DFT results

compound & symmetry & system & method & result \\
\hline
NaB$_{6}$C & Amm2 & +3% biaxial strain in the (001) plane, other dimensions held & DFT-HSE06 & calculated smallest direct gap 2.504 eV; hole mass (harmonic mean over directions) 0.426 m_e; energy relative to the unstrained cell 20.52 meV/atom; mean in-plane stress, positive in tension 13.09 GPa \\
CdSn$_{3}$O$_{4}$ & P4mm & - & HSE06@PBE & calculated smallest direct gap 1.808 eV \\
pyrochlore Lu2V2O7 & Fd-3m & - & DFT-r2SCAN & calculated band gap 0.00 eV \\
CrHfTaC$_{3}$ & Imm2 & - & SevenNet-0 (machine-learned potential) & volume 11.0 Å³/atom \\